Simulation summary

monoclinic Al1 Cu2 O4 Sc1 (space group C2/m, no. 12); PBEsol; me*: 0.66 m_e
SnWO5 (space group I4mm); r²SCAN; me*: 1.34 m_e
zinc-blende BSb; LDA (VWN); me*: 0.32 m_e
orthorhombic Ge1 O8 Zr3 (space group C222, no. 21); PBE; me*: 1.68 m_e